First-principles data

Within PET-OMat-S (machine-learned potential), cubic LiSrTiH6 (F-43m) (remark: without LO-TO splitting) is found to have a top zone-centre optical mode of 1531 cm^-1.